[harmonic transition-state theory on r2SCAN+rVV10//rev-vdW-DF2] splitting of chemisorbed Si3H8 into adsorbed SiH3SiHSiH3 and a hydrogen adatom on Si-terminated TaSi2(10-12) (remark: the same calculation in rev-vdW-DF2 missed its lab check on barriers; the barrier may be too low, as DFT didn't follow the whole path; it probably has a faster way to split): log10(kf/s⁻¹) at 200 °C = 11.1, log10(kf/s⁻¹) at 300 °C = 11.6, log10(kf/s⁻¹) at 400 °C = 12.0, log10 of the reactive sticking probability at 300 °C = 0.0
[PBEsol on r2SCAN geometries] Ru atom occupying an Ta site in amorphous Ta36Si14N50, arithmetic mean over sites (remark: not checked against measurements; a learned potential made the glass; only 1 site gave a value; sites were chosen for an easy hop of the host's atom): Em into a neighbouring V_Ta = 1.30 eV
[transition-state theory on rev-vdW-DF2//r2SCAN+rVV10 (no better than guessing on published processes)] bare Cu(111) vs. methylated amorphous SiO2 standing in for SiOCH, σ(Si-CH3) = 2.8 nm⁻², σ(OH) = 1.4 nm⁻², initial uptake of bis(ethylcyclopentadienyl)ruthenium after the inhibitor aniline (100 Pa; a full layer wherever it stays), precursor supplied at 10 Pa (remark: this method missed its lab check on sticking probabilities; first steps on ideal surfaces, not a film's selectivity; one patch of a glass that a learned potential made; the limits are for a further step that takes 1 s or no time; the slab may have a lower form; this approach missed its lab check on selectivity; uptake on Cu(111) is rough; uptake on SiOCH is rough): lower limit of log10 r_uptake(Cu(111)) − log10 r_uptake(SiOCH) at 150 °C = 12.1, lower limit of log10 r_uptake(Cu(111)) − log10 r_uptake(SiOCH) at 250 °C = 11.2, lower limit of log10 r_uptake(Cu(111)) − log10 r_uptake(SiOCH) at 350 °C = 8.9, upper bound of log_10(r_Cu(111)/r_SiOCH), r = uptake rate, at 150 °C = 17.2, upper bound of log_10(r_Cu(111)/r_SiOCH), r = uptake rate, at 250 °C = 13.0, upper bound of log_10(r_Cu(111)/r_SiOCH), r = uptake rate, at 350 °C = 10.4
[r2SCAN-D4/SMD//B3LYP-D4] aqueous cleavage of the Si-O bond of Si(OSiH3)2(CH3)-OSiH3 (a cluster model of a low-k organosilicate) by water (helped by NH4⁺), microsolvated by 3 extra waters, 1 mol/L etchant, associative route (remark: this method missed its lab check; in ωB97M-V/SMD it lies below a neighboring minimum, so is no barrier from that side): ΔG(TS2, Si–O cleavage + H transfer) vs. separated reactants at 25 °C = 93.3 kJ/mol
[transition-state theory on HSE06-D3(BJ)//r2SCAN+rVV10] F-terminated bixbyite In2O3(111) (3.4 F nm⁻²), ligand transfer F* + Al(CH3)3 → CH3* + AlF(CH3)2, which hands CH3 to a top In atom (originally bonded to 3 O and 3 F), cell area 1.78 nm² (remark: r2SCAN+rVV10 missed its lab check on barriers; a higher saddle may lie on the way; the products lie above the transition state): log10 of the rate coefficient in s⁻¹ for crossing the activation barrier from the adsorbed state, 150 °C = -2.4, log10 of the rate coefficient in s⁻¹ for crossing the activation barrier from the adsorbed state, 250 °C = 0.2, log10 of the rate coefficient in s⁻¹ for crossing the activation barrier from the adsorbed state, 350 °C = 2.0
[CCSD(T)//PBE0-D3(BJ)] the gas-phase reaction AlI2 → AlI + I (remark: not checked against measurements): BDE at 298 K = 156.4 kJ/mol
[scalar-relativistic r2SCAN] neutral Cl atom interacting with a neutral Ti atom in vacuum, stationary Ti atom bombarded by Cl at the stated lab energy, classical treatment, repulsive wall only, lowest state found (remark: not checked against measurements): nuclear stopping cross-section Sn(E) at E = 174 eV = 279 eV Å², nuclear stopping cross-section Sn(E) at E = 522 eV = 493 eV Å², nuclear stopping cross-section Sn(E) at E = 1741 eV = 779 eV Å², nuclear stopping cross-section Sn(E) at E = 5222 eV = 1040 eV Å²
[PBEsol at r2SCAN's lattice] diamond cubic Si [Fd-3m], N on Si's site next to interstitial C, charge -1, C1 symmetry, local vibrational mode: the 2nd highest of 5: ω_harm (64-site cell, 1 k-point) = 710 1/cm
[DFT (PBEsol)] volume self-diffusion in copper (remark: the same calculation in r2SCAN missed its lab check): migration barrier of the Cu vacancy = 0.81 eV, migration barrier of the Cu self-interstitial = 0.14 eV
[ωB97M-V//ωB97X-D3(BJ)] gas-phase reaction CH3C(O)OH + SiCl(OSiH3)3 → HCl + Si(OSiH3)3(OC(O)(CH3)), second reactant: a molecular model of a chloride; surface modeled: silica: Eckart tunneling coefficient of the highest-lying transition state at 100 °C = 1, Eckart tunneling coefficient of the highest-lying transition state at 200 °C = 1, Eckart tunneling coefficient of the highest-lying transition state at 300 °C = 1, Eckart tunneling coefficient of the highest-lying transition state at 400 °C = 1
[binary-encounter-Bethe (BEB) theory on Hartree-Fock orbitals with an ωB97M-V threshold] gaseous NbBr, name: niobium monobromide (remark: not checked against measurements; Hartree-Fock's electronic state may differ from DFT's): Maxwellian electron-impact ionization rate coefficient at Te = 2 eV = 9.7e-16 m³/s, Maxwellian electron-impact ionization rate coefficient at Te = 3 eV = 5.5e-15 m³/s, Maxwellian electron-impact ionization rate coefficient at Te = 5 eV = 2.6e-14 m³/s, Maxwellian electron-impact ionization rate coefficient at Te = 10 eV = 9.9e-14 m³/s
[HSE06 hybrid DFT] Ta3S2 [Aem2], geometry optimized at the r²SCAN level, axis convention c < a < b (remark: its Fermi surface is small, so slight doping could change this greatly; it may really have a gap in this method): G/A (ballistic) across (111) = 0.0158 ×10¹⁵ S/m²
[ωB97X-D3(BJ)] the gas-phase ligand exchange Nb(CH3)3Cl2 + AlH3 → NbH(CH3)3Cl + AlH2Cl: length of the newly formed Nb–H bond in the first product = 1.72 Å, Nb-H Mayer BO (bond formed, product 1) = 0.94, first product's Hirshfeld charge on niobium = 0.75 e, Al-Cl distance (new bond, second product) = 2.10 Å, Mayer bond order (MBO) of the newly formed Al–Cl bond in the second product = 1.18, q_Hirshfeld(Al) in product 2 = 0.52 e
[transition-state theory on optB88-vdW//r2SCAN+rVV10] amorphous SiO2 with 4.1 OH per 100 Å² of surface, reaction O-H* + HfCl4 → O-HfCl3* + HCl at a full inhibitor layer of methanesulfonic acid (bound by MeSO3H + OH* → CH3SO3* + H2O; 3.4 per nm²), 1.45 nm² surface unit cell, gas-phase pressure of 10 Pa (remark: not checked against measurements; one patch of a glass that a learned potential made; the slab has a lower form; with estimated vibrations): common logarithm of the net per-site reaction rate in s⁻¹ at 150 °C, competition from other reactions ignored = -5.3, common logarithm of the net per-site reaction rate in s⁻¹ at 250 °C, competition from other reactions ignored = -4.2, common logarithm of the net per-site reaction rate in s⁻¹ at 350 °C, competition from other reactions ignored = -3.7
[PBE0-D3(BJ)] gaseous Hf(OMe)3(OEt): r(Hf-O) between the central atom and the ligand = 1.916 Å, IAO atomic charge at the Hf centre = 1.57 e, Bader charge of the central Hf atom = 2.69 e
[r2SCAN+rVV10] SiMe3(NHSiMe3) adsorbed on bare Ir(111), coverage 0.98 per nm², intact (remark: this method missed its lab check; at best metastable, as a reacted form is lower in r2SCAN+rVV10): adsorption energy, negative when adsorption is favourable = -0.98 eV